First-principles data

LDA run on K2AuAgO4 (Amm2) finished: me* = 1.05 m0
vdW-DF2 run on Hf2TiN (Immm, #71), (010)-oriented surface, 4.1 Å thin film (remark: doubtful: it includes the strain energy of another functional's geometry) finished: surface energy σ = 1.6 J m-2
PBEsol run on Al2GaB3N6 (P31m, #157) finished: direction-averaged optical dielectric constant = 5.117, long-wavelength index of refraction (isotropic average) = 2.262, signed birefringence (nε − nω) = 0.030
PBEsol run on ordered Si0.5Ge0.5 (Cm, #8) finished: calculated direct band gap = 0.900 eV
r2SCAN run on Y2NiIn, (110)-oriented film, approximately 7 Å thick, indexed in the ordered unit cell, with Mg on the outermost In sites finished: average DOS within approximately ±0.2 eV of the Fermi level = 0.842 states/eV per atom
PBEsol run on Cd2ZnO3 (Imm2, #44) finished: B0 = 116 GPa
HSE06 run on Ti2TaGe (P4/mmm, #123), (110)-oriented surface, 4.7 Å thin film finished: calculated energy band gap = 0.0 eV
HSE06 run on BaGe3TeSe3 (Cm, #8) (remark: doubtful: it includes the strain energy of another functional's geometry) finished: enthalpy of formation = -0.6 eV/atom
PET-MAD-S 1.6+D3(BJ) (machine-learned potential) run on RhPoBr (C2/m) (remark: without LO-TO splitting) finished: top zone-centre optical mode = 199 cm-1
vdW-DF run on LaYAg2 (Fm-3m, #225), platinum atom occupying a silver lattice site (Pt_{Ag}), substitution level 1/16 finished: average DOS within approximately ±0.4 eV of the Fermi level = 0.941 states/eV per atom
HSE06+D3(BJ) run on HfZr3Se6Te2 (P3m1), Sb substituting for Se (site 2 of 6), 1 in 24 finished: average DOS within approximately ±0.4 eV of the Fermi level = 0.142 states/eV per atom
r2SCAN run on YSO (Cmce, #64), (110)-oriented surface, 5.1 Å thin film finished: ionization potential (IP) = 4.9 eV
PBEsol run on WMnFeAl (F-43m, #216) finished: average DOS within approximately ±0.2 eV of the Fermi level = 0.251 states/eV per atom, ⟨vF⟩ = 2.189 10⁵ m/s, Voigt–Reuss–Hill shear modulus = 150.8 GPa, Hill Young's modulus EH = 380.1 GPa, single-crystal elastic constant C11 = 461.9 GPa, single-crystal elastic constant C12 = 166.1 GPa
SOGGA run on ordered Hf0.375Zr0.625N (R-3m, #166), bismuth atom occupying a zirconium lattice site (Bi_{Zr}) (site 3 of 3), substitution level 1/10 (remark: doubtful: it includes the strain energy of another functional's geometry) finished: ΔE_sub = 7.3 eV
HSE06 run on orthorhombic VIr, (100)-oriented surface, 5.8 Å thin film (remark: doubtful: it includes the strain energy of another functional's geometry) finished: surface energy σ = 3.5 J m-2
PBEsol run on Sc6N5 (C2/m, #12), (110)-oriented surface, 13.6 Å thin film finished: surface energy σ = 2.2 J m-2
PET-OMat-S (machine-learned potential) run on Sc6PAs5 (C2/m) (remark: without LO-TO splitting) finished: top zone-centre optical mode = 281 cm-1
HISS run on NaAg2AsO4 (I-42m), (100) surface, 12.3 Å film finished: ionization potential (IP) = 7.3 eV
r2SCAN run on Zr2TiO4 (Fmmm, #69) finished: average nearest-neighbor distance around Zr (CN = 6) = 2.175 angstrom
LDA run on Au3Sn2Bi (P21/m, #11), (010)-oriented surface, 8.4 Å thin film finished: work function = 4.4 eV
GAM run on Ag2Cu (P3m1), In substituting for Ag (site 6 of 6), 1 in 24 (remark: doubtful: it includes the strain energy of another functional's geometry) finished: ΔE_sub = -0.3 eV
HSE06 run on In4NPAs2 (Pmm2, #25), germanium atom occupying a phosphorus lattice site (Ge_{P}), substitution level 1/4 finished: calculated occupied-unoccupied gap = 0.000 eV
PET-MAD-S 1.6 (machine-learned potential) run on In2Ga3AlP4Sb2 (Cm, #8) finished: Voigt–Reuss–Hill shear modulus = 34.47 GPa, Hill Young's modulus EH = 87.14 GPa, maximum zone-centre phonon frequency ω_max of the modelled cell = 420.8 cm-1, In5AlP4Sb2–Ga5AlP4Sb2 mixing energy (Cm endmembers as reference) = 12.22 meV per atom, Poisson's ratio νH in the Hill approximation = 0.264, empirical-model Hv = 5.205 GPa
OFR2 run on LaPtInGa2 (P4/nmm, #129), (100)-oriented surface, 8.8 Å thin film finished: average DOS within approximately ±0.2 eV of the Fermi level = 0.608 states/eV per atom